Computed values

## silicon carbide (SiC) [P63mc], interstitial silicon at an a-type threading edge dislocation (TED), 4H form, slip vector 1/3⟨11-20⟩ on (1-100), line sense along [0001], best core structure found by energy, defect repeat distance along the line 10.1 Å
dielectric-dependent r2SCAN hybrid on r2SCAN geometries results
remark: the same calculation in r2SCAN missed its lab check in Si; may not be converged with the cell's size; a better reconstructed core would probably bind less; may include the metastable core's own relaxation
binding energy to the dislocation (positive if they attract, Fermi level at mid-gap, charge 0 at the core and +2 in the bulk): 10.84 eV

## Si [Fd-3m], As on Si's site at the perfect 60° dislocation, Burgers vector 1/2⟨110⟩, line along ⟨110⟩, glide plane (111), core structure: glide set, with a 5/7 ring and its core atoms paired along the line, one defect per 15.4 Å of line
r2SCAN meta-GGA results
remark: this method missed its lab check; the clean dislocation would itself be charged
binding energy to the dislocation (positive if they attract, charge +1): 0.29 eV